Calculated properties

LDA run on Sn3 Y1 (Pm3̄m, cubic) finished: average Fermi velocity = 7.248 10⁵ m/s
revPBE run on Al1 Ga1 In2 Sb4(112̄0) surface (R3m, rhombohedral), slab thickness = 4.6 Å (remark: doubtful: it includes the strain energy of another functional's geometry) finished: surface energy per unit area = 0.28 J m⁻²